Computed values

| Crystal | Symmetry | Theory | Result |
|---|---|---|---|
| christelite (Cu2Zn3(SO4)2(OH)6·4H2O) | - | r2SCAN+U | nearest-neighbour H–O distance 0.97 angstrom; nearest-neighbour S–O distance 1.48 angstrom; nearest-neighbour Cu–O distance 1.94 angstrom; nearest-neighbour Zn–O distance 2.04 angstrom |
| YCuSnSe3 | P2_1/m, no. 11 | r2SCAN+rVV10 | nearest-neighbour Cu–Se distance 2.49 angstrom; nearest-neighbour Y–Se distance 2.80 angstrom; nearest-neighbour Sn–Se distance 3.05 angstrom |
| Y6AsS5 | C2/m, no. 12 | r2SCAN | nearest-neighbour Y–S distance 2.77 angstrom; nearest-neighbour Y–As distance 2.81 angstrom |
| Ca6In5Bi | Cmmm | r2SCAN | nearest-neighbour Ca–In distance 3.23 angstrom; nearest-neighbour Ca–Bi distance 3.31 angstrom |
| Cs2PuS3 | P2_1/m, no. 11 | r2SCAN+rVV10 | nearest-neighbour Pu–S distance 2.56 angstrom; nearest-neighbour Cs–S distance 3.37 angstrom |
| Pd2Pt6Zn | P42/mnm | r2SCAN | nearest-neighbour Pd–Zn distance 2.70 angstrom; nearest-neighbour Pd–Pt distance 2.72 angstrom; nearest-neighbour Pt–Pt distance 2.73 angstrom |
| La2PuO6 | Immm, no. 71 | r2SCAN | nearest-neighbour Pu–O distance 2.12 angstrom; nearest-neighbour La–O distance 2.41 angstrom |
| Pd6Ag3Sb | P21/m | r2SCAN | nearest-neighbour Pd–Sb distance 2.59 angstrom; nearest-neighbour Pd–Pd distance 2.71 angstrom; nearest-neighbour Pd–Ag distance 2.77 angstrom |
| Y2Fe3 | Cmce, no. 64 | r2SCAN | nearest-neighbour Fe–Fe distance 2.45 angstrom; nearest-neighbour Y–Fe distance 2.95 angstrom |
| Tl2Ba3PuO9 | P-3m1, no. 164 | r2SCAN | nearest-neighbour Pu–O distance 2.05 angstrom; nearest-neighbour Tl–O distance 2.17 angstrom; nearest-neighbour Ba–O distance 2.86 angstrom |
| Sc2Al2Ge2C | I4/mmm, no. 139 | r2SCAN | nearest-neighbour Al–C distance 2.00 angstrom; nearest-neighbour Sc–C distance 2.24 angstrom; nearest-neighbour Al–Ge distance 2.80 angstrom |
| LiAuPo | F-43m, no. 216 | r2SCAN | nearest-neighbour Au–Po distance 2.87 angstrom; nearest-neighbour Li–Au distance 2.87 angstrom |
| LaScZn4 | P6/mmm, no. 191 | r2SCAN | nearest-neighbour Zn–Zn distance 2.53 angstrom; nearest-neighbour Sc–Zn distance 2.91 angstrom; nearest-neighbour La–Zn distance 3.36 angstrom |
| V11Mo | Immm, no. 71 | r2SCAN | nearest-neighbour V–V distance 2.56 angstrom; nearest-neighbour V–Mo distance 2.59 angstrom |
| MgPd15Cu4 | P4/mmm, no. 123 | r2SCAN | nearest-neighbour Pd–Cu distance 2.71 angstrom; nearest-neighbour Pd–Pd distance 2.71 angstrom; nearest-neighbour Mg–Pd distance 2.73 angstrom |
| Y6Ga2Bi | Immm, no. 71 | r2SCAN | nearest-neighbour Ga–Ga distance 2.56 angstrom; nearest-neighbour Y–Ga distance 2.91 angstrom; nearest-neighbour Y–Bi distance 3.23 angstrom |
| Sc2Zr3Zn2 | R3m, no. 160 | r2SCAN | nearest-neighbour Zr–Zr distance 2.79 angstrom; nearest-neighbour Sc–Zn distance 2.81 angstrom; nearest-neighbour Zr–Zn distance 2.83 angstrom |
| K2Bi2PaS6 | C2/m, no. 12 | r2SCAN+rVV10 | nearest-neighbour Pa–S distance 2.73 angstrom; nearest-neighbour Bi–S distance 2.81 angstrom; nearest-neighbour K–S distance 3.19 angstrom |
| CaRuIn4 | Pmma, no. 51 | r2SCAN | nearest-neighbour Ru–In distance 2.63 angstrom; nearest-neighbour Ca–Ru distance 3.09 angstrom |
| NbFe3 | P63/mmc | r2SCAN | nearest-neighbour Fe–Fe distance 2.40 angstrom; nearest-neighbour Nb–Fe distance 2.77 angstrom |
| K2Na2P4O12·2H2O | P-1 | r2SCAN | nearest-neighbour H–O distance 0.97 angstrom; nearest-neighbour P–O distance 1.48 angstrom; nearest-neighbour Na–O distance 2.36 angstrom; nearest-neighbour K–O distance 2.72 angstrom |
| V12Ga3Si | Pmmm, no. 47 | r2SCAN | nearest-neighbour V–V distance 2.30 angstrom; nearest-neighbour V–Si distance 2.59 angstrom; nearest-neighbour V–Ga distance 2.65 angstrom |
| Rb3GdBr2Cl4 | C2, no. 5 | r2SCAN+rVV10 | nearest-neighbour Gd–Cl distance 2.67 angstrom; nearest-neighbour Gd–Br distance 2.85 angstrom; nearest-neighbour Rb–Cl distance 3.21 angstrom |
| RbNa2Si17 | Fd-3m, no. 227 | r2SCAN | nearest-neighbour Si–Si distance 2.36 angstrom; nearest-neighbour Na–Si distance 3.19 angstrom; nearest-neighbour Rb–Si distance 3.94 angstrom |
| RbMgMoF6 | Imma | r2SCAN+U | nearest-neighbour Mg–F distance 1.91 angstrom; nearest-neighbour Mo–F distance 2.05 angstrom; nearest-neighbour Rb–F distance 2.88 angstrom |
| La3Au2Al4 | C2/m, no. 12 | r2SCAN | nearest-neighbour Au–Al distance 2.52 angstrom; nearest-neighbour La–La distance 3.25 angstrom; nearest-neighbour La–Al distance 3.27 angstrom |
| Sc2CHF | P3m1, no. 156 | r2SCAN | nearest-neighbour Sc–H distance 2.09 angstrom; nearest-neighbour Sc–F distance 2.25 angstrom; nearest-neighbour Sc–C distance 2.28 angstrom |
| La3Pt4 | R-3, no. 148 | r2SCAN | nearest-neighbour Pt–Pt distance 2.91 angstrom; nearest-neighbour La–Pt distance 2.93 angstrom |
| La2CoSn4 | Amm2, no. 38 | r2SCAN | nearest-neighbour Co–Sn distance 2.54 angstrom; nearest-neighbour Sn–Sn distance 2.93 angstrom; nearest-neighbour La–Sn distance 3.35 angstrom |
| Na2LiPaS4 | P2/m | r2SCAN | nearest-neighbour Pa–S distance 2.55 angstrom; nearest-neighbour Li–S distance 2.62 angstrom; nearest-neighbour Na–S distance 2.82 angstrom |
| Sc2Co2Si | C2/c | r2SCAN | nearest-neighbour Co–Co distance 2.26 angstrom; nearest-neighbour Co–Si distance 2.35 angstrom; nearest-neighbour Sc–Co distance 2.67 angstrom |
| C5H18Cl3N5O3RuS | P2_1, no. 4 | r2SCAN+rVV10 | nearest-neighbour C–Cl distance 1.72 angstrom; nearest-neighbour Ru–S distance 2.10 angstrom; nearest-neighbour H–Cl distance 2.12 angstrom |